Crystal, Theory, Remark, Volumetric mass density of the gate dielectric [g/cm^3], Optical dielectric constant of the insulator
amorphous Si0.8Ta0.2O2.1 on InGaAs2, DFT (r2SCAN), a learned potential made the glass; this method failed its lab check, 3.264, 2.460
4H-SiC covered by a-Y₀.₈Ga₀.₂O₀.₉₁N₀.₃₉, DFT (r2SCAN), a learned potential made the glass, 5.003, 4.479
amorphous SiO2 on AlGaAs2, DFT (r2SCAN), a learned potential made the glass; this method failed its lab check, 2.308, 2.179
4H-SiC covered by a-Ga₀.₈Ti₀.₂O₁.₆, DFT (r2SCAN), a learned potential made the glass, 4.641, 3.670
GaN covered by a-Ba₀.₆Zr₀.₄O₁.₄, DFT (r2SCAN), a learned potential made the glass, 5.021, 3.519
GaSb covered by a-Si₀.₈Ga₀.₂O₁.₆₃N₀.₁₈, DFT (r2SCAN), a learned potential made the glass; this method failed its lab check, 2.625, 2.378
GaN covered by a-Ge₀.₆Al₀.₄O₁.₈, DFT (r2SCAN), a learned potential made the glass, 3.219, 2.498
single-layer WSe₂ covered by a-Hf₀.₈Al₀.₂O₁.₃₈N₀.₃₅, DFT (r2SCAN), a learned potential made the glass; this method failed its lab check, 8.332, 4.436
SiGe covered by a-Y₀.₇P₀.₃O₁.₈, DFT (r2SCAN), a learned potential made the glass; this method failed its lab check, 4.245, 3.169
amorphous B2Ti2O7 on 4H-SiC, DFT (r2SCAN), a learned potential made the glass, 2.398, 3.129
GaN covered by a-Zn₀.₆Si₀.₄O₁.₄, DFT (r2SCAN), a learned potential made the glass, 3.671, 2.754
single-layer WSe₂ covered by a-Si₀.₈Al₀.₂O₁.₉, DFT (r2SCAN), a learned potential made the glass; this method failed its lab check, 2.261, 2.173
GaN covered by a-Y₀.₆Hf₀.₄O₁.₇, DFT (r2SCAN), a learned potential made the glass, 6.639, 3.904
single-layer WSe₂ covered by a-Ga₀.₉Y₀.₁O₁.₅, DFT (r2SCAN), a learned potential made the glass; this method failed its lab check, 4.998, 3.418
4H-SiC covered by a-La₂Si₂O₇, DFT (r2SCAN), a learned potential made the glass, 4.480, 3.163
SiGe₃ covered by a-B₀.₅Ti₀.₅O₁.₀₇N₀.₄₆, DFT (r2SCAN), a learned potential made the glass; this method failed its lab check, 2.758, 4.264
single-layer MoSe₂ covered by a-Ti₀.₆Si₀.₄O₂, DFT (r2SCAN), a learned potential made the glass; this method failed its lab check, 2.701, 3.243
single-layer WSe₂ covered by a-SiZrO₄, DFT (r2SCAN), a learned potential made the glass; this method failed its lab check, 3.390, 2.972
GaN covered by a-La₀.₉Sn₀.₁O₁.₅₅, DFT (r2SCAN), a learned potential made the glass, 6.163, 4.185
GaAs covered by a-B₀.₈Si₀.₂O₀.₆₄N₀.₆₄, DFT (r2SCAN), a learned potential made the glass; this method failed its lab check, 1.839, 2.563
GaN covered by a-La₀.₇Si₀.₃ON₀.₄₃, DFT (r2SCAN), a learned potential made the glass, 5.388, 4.391
amorphous Hf0.9Si0.1O2 on Si, DFT (r2SCAN), a learned potential made the glass; this method failed its lab check, 8.129, 3.819
4H-SiC covered by a-B₀.₅Be₀.₅O₀.₉₁N₀.₂₃, DFT (r2SCAN), a learned potential made the glass, 2.071, 2.572
amorphous AlGaO3 on 4H-SiC, DFT (r2SCAN), a learned potential made the glass, 3.887, 2.937
SiGe covered by a-La₂Si₂O₇, DFT (r2SCAN), a learned potential made the glass; this method failed its lab check, 4.480, 3.163
4H-SiC covered by a-Ti₀.₆Hf₀.₄O₂, DFT (r2SCAN), a learned potential made the glass, 5.607, 4.509
InAs covered by a-B₂Hf₂O₇, DFT (r2SCAN), a learned potential made the glass; this method failed its lab check, 5.603, 3.046
amorphous Lu0.7Sn0.3O1.65 on GaN, DFT (r2SCAN), a learned potential made the glass, 8.454, 3.788
amorphous ZnZrO3 on 4H-SiC, DFT (r2SCAN), a learned potential made the glass, 5.281, 4.178
Ge covered by a-Ga₂Si₂O₇, DFT (r2SCAN), a learned potential made the glass; this method failed its lab check, 3.171, 2.478
4H-SiC covered by a-Lu₀.₆La₀.₄O₁.₅, DFT (r2SCAN), a learned potential made the glass, 7.751, 3.856
GaN covered by a-Mg₀.₆Hf₀.₄O₁.₄, DFT (r2SCAN), a learned potential made the glass, 6.130, 3.437